We ran hybrid DFT (HSE06) on defect zinc-blende Si3P4 and found that its calculated band gap Eg is 1.01 eV.
When GeSiS4 in I-4 is calculated with hybrid DFT (HSE06), the calculated minimum direct band gap is 3.81 eV and the calculated Eg^SOC is 3.57 eV.